Calculated properties

## Ti2W in P21/m, (010) surface, 8.9 Å film
N12 results
remark: doubtful: it includes the strain energy of another functional's geometry
surface energy σ: 2.35 J m-2

## cubic Ta$_{3}$Mo(110) surface in #225, slab thickness = 4.6 Å
HSE06 results
remark: doubtful: it includes the strain energy of another functional's geometry
surface energy σ: 2.74 J m-2

## Yb3AuIn3Ge2 in P-62m, (10-10) surface, 12.6 Å film
PET-OMat-S (machine-learned potential) results
surface energy σ: 0.68 J m-2

## trigonal Be$_{2}$HgZnTe$_{4}$(11-20) surface in #156, slab thickness = 10.4 Å
r2SCAN+SOC results
remark: doubtful: it includes the strain energy of another functional's geometry
surface energy σ: 0.15 J m-2

## tetragonal InGa$_{4}$P$_{5}$(100) surface in #119, slab thickness = 5.9 Å
PBEsol results
surface energy σ: 0.88 J m-2

## LaRhNiSi2 in I-4m2, (100) surface, 8.1 Å film
r2SCAN results
surface energy σ: 1.37 J m-2

## orthorhombic SrNiAl$_{2}$(001) surface in #63, slab thickness = 10.7 Å
r2SCAN results
surface energy σ: 1.24 J m-2

## Sc4CP2 in Pbam, (100) surface, 12.9 Å film
r2SCAN results
surface energy σ: 1.73 J m-2